C24H28N2 (space group P-1) was studied in r2SCAN+rVV10, where its C–H nearest-neighbor distance equals 1.08 Å, its shortest C–C distance equals 1.37 Å and its C–N nearest-neighbor distance equals 1.41 Å.
Within DFT (r2SCAN), PdIrCaGe2 (space group I-4m2) is found to have an Ir–Ge nearest-neighbor distance of 2.48 Å, a Pd–Ge nearest-neighbor distance of 2.48 Å and a Ca–Ge nearest-neighbor distance of 3.23 Å.
C13H11N3O3 (space group Pc) was studied in r2SCAN+rVV10, where its H–O nearest-neighbor distance equals 0.99 Å, its H–N nearest-neighbor distance equals 1.03 Å, its C–H nearest-neighbor distance equals 1.08 Å, its O–N nearest-neighbor distance equals 1.24 Å, its C–N nearest-neighbor distance equals 1.29 Å and its C–O nearest-neighbor distance equals 1.34 Å.
Ni3LaSi2 (space group P6_3/mmc) was studied in DFT (r2SCAN), where its Ni–Si nearest-neighbor distance equals 2.29 Å, its shortest Ni–Ni distance equals 2.50 Å and its La–Si nearest-neighbor distance equals 3.14 Å.
Sc3MgY3Se8 (space group R-3m) was studied in DFT (r2SCAN), where its Sc–Se nearest-neighbor distance equals 2.74 Å, its Mg–Se nearest-neighbor distance equals 2.75 Å and its Y–Se nearest-neighbor distance equals 2.85 Å.
Within r2SCAN+U, KV2O7Se (space group Pnma) is found to have a V–O nearest-neighbor distance of 1.61 Å, a Se–O nearest-neighbor distance of 1.69 Å and a K–O nearest-neighbor distance of 2.72 Å.
NbRh4In3 (space group I4/mmm) was studied in DFT (r2SCAN), where its Nb–Rh nearest-neighbor distance equals 2.73 Å and its Rh–In nearest-neighbor distance equals 2.73 Å.
CeGdSi2I2 (space group P3m1) was studied in r2SCAN+rVV10, where its shortest Si–Si distance equals 2.39 Å, its Gd–Si nearest-neighbor distance equals 3.01 Å, its Ce–Si nearest-neighbor distance equals 3.06 Å, its Gd–I nearest-neighbor distance equals 3.15 Å and its Ce–I nearest-neighbor distance equals 3.23 Å.